Calculated properties

Q: What does r2SCAN+rVV10 give for triclinic Ca₄Sc₇HfZr₄AsS₂₃ (P1, triclinic)?
A: The calculated band gap is 1.22 eV.

Task: estimate the hybrid DFT (HSE06) result for trigonal Ba₃PS (P3m1, trigonal).
Answer: calculated band gap 0.00 eV

Task: estimate the hybrid DFT (HSE06) result for tetragonal Li₂Ag₃Zn₂AlF₁₂ (I4₁/a, tetragonal).
Answer: calculated band gap 3.86 eV

Q: What does hybrid DFT (HSE06) give for cubic Y₃Ga₄IrO₁₂ (Ia3̄, cubic)?
A: The calculated band gap is 3.11 eV.

Task: estimate the hybrid DFT (HSE06) result for orthorhombic OsSbAs (Pmn2₁, orthorhombic).
Answer: calculated band gap 1.08 eV

Q: What does DFT (r2SCAN) give for LiBa2IrO6 (Fm-3m)?
A: The calculated band gap is 0.00 eV.

Task: estimate the hybrid DFT (HSE06) result for orthorhombic Cs₂NaTaSe₄ (Fddd, orthorhombic).
Answer: calculated band gap 3.15 eV

Task: estimate the DFT (r2SCAN) result for rhombohedral Mg₄ScHf₃N₈ (R3̄m, rhombohedral).
Answer: calculated band gap 0.00 eV

Task: estimate the hybrid DFT (HSE06) result for Sr8Sn8HF31 (P1).
Answer: calculated band gap 4.53 eV

Q: What does DFT (r2SCAN) give for monoclinic LiCo₂O₄ (P2/m, monoclinic)?
A: The calculated band gap is 0.00 eV.

Task: estimate the hybrid DFT (HSE06) result for HfZrO4 (P21/c).
Answer: calculated band gap 5.59 eV

Task: estimate the DFT (r2SCAN) result for trigonal KZr₃O₂N₂ (P3̄m1, trigonal).
Answer: calculated band gap 0.00 eV

Q: What does DFT (r2SCAN) give for orthorhombic Mo₃CP (Cmcm, orthorhombic)?
A: The calculated band gap is 0.00 eV.

Q: What does hybrid DFT (HSE06) give for O3-type NaCoO₂?
A: The calculated band gap is 4.12 eV.

Q: What does hybrid DFT (HSE06) give for trigonal Tm₂GaSiSe₄ (P3̄m1, trigonal) (remark: 4f levels left out)?
A: The calculated band gap is 1.34 eV.

Task: estimate the DFT (r2SCAN) result for orthorhombic HfTi₂Ir₅ (Amm2, orthorhombic).
Answer: calculated band gap 0.00 eV